tetragonal MgCa2Sr2Ba in I-4m2 / DFT-HSE06 / E_f: 0.00 eV atom⁻¹
rhombohedral LuLiSiCO6 in R3 / DFT-PBEsol / E_f: -2.39 eV atom⁻¹
tetragonal YGeS in P4/nmm / PET-MAD-S 1.6 (machine-learned potential) / E_f: -1.58 eV atom⁻¹
tetragonal YTeF in P4/nmm / DFT-r2SCAN / E_f: -2.20 eV atom⁻¹
hexagonal LiSrAs in P-6m2 / DFT-HSE06 / E_f: -1.07 eV atom⁻¹
tetragonal TaSiP in P4/nmm / DFT-HSE06 (remark: doubtful: it includes the strain energy of another functional's geometry) / E_f: -0.72 eV atom⁻¹
tetragonal ordered HgSn0.5Ge0.5As2 in I-42m / LAK (remark: doubtful: it includes the strain energy of another functional's geometry) / E_f: 0.13 eV atom⁻¹
trigonal Mg5SrSb4 in P-3m1 / DFT (LDA) / E_f: -0.60 eV atom⁻¹
orthorhombic In2SbAsS6 in Pmn21 / PET-OMAD-S (machine-learned potential) / E_f: -0.40 eV atom⁻¹
tetragonal Ag4PtPdY6 in I4/mmm / DFT-r2SCAN / E_f: -0.60 eV atom⁻¹
VPt2Al in Fm-3m / BLYP (remark: doubtful: it includes the strain energy of another functional's geometry) / E_f: -0.64 eV atom⁻¹
trigonal ordered Ga0.75Al0.25P in P3m1 / DFT-PBEsol / E_f: -0.44 eV atom⁻¹
tetragonal Hg2CuBS4 in I-4 / PET-OMAD-S (machine-learned potential) / E_f: -0.29 eV atom⁻¹
orthorhombic Ge2N2O in Cmc21 / DFT-HSE06 / E_f: -0.59 eV atom⁻¹
rhombohedral CdCaBr2 in R-3m / DFT-r2SCAN / E_f: -1.61 eV atom⁻¹
tetragonal Ni2Co4ScLaC2 in I4/mmm / DFT-r2SCAN / E_f: -0.01 eV atom⁻¹